With LAK on r2SCAN geometries, we obtain for an O atom (bonded to 2 Ga and 1 Zn; 2.95 Å from the defect) at an O vacancy (charge +2; the missing O was bonded to 3 In and 1 Ga; nearest metals Ga at 2.1 Å, In at 2.4 Å, In at 2.4 Å, In at 2.6 Å and In at 3.1 Å) in low-density a-InGaZnO4 (ρ = 5.53 g/cm³) (remark: such values missed their lab check; a learned potential made the glass) a ¹⁷O quadrupolar coupling constant C_Q of 4.37 MHz.